## Mo(110), with half a layer of O in threefold hollows (2×1), surface Mo atom (bonded to H, O and 10 Mo, and to Ge of the adsorbate; 1.1 Å below the adsorbate-free surface's top heavy atom; one of 2 alike) beside reacted GeH4 (split into GeH3 (on Mo) and H (on Mo)), coverage 0.89 per nm²
PBEsol ΔSCF on r2SCAN+rVV10 geometries results
remark: its lab check passed, but had no case like this; other products may be lower
core-level Mo 3d5/2 binding energy (from the Fermi level, calibrated to one measured line): 227.98 eV
core-level Mo 3d5/2 binding-energy shift (relative to the substrate's own line): 0.09 eV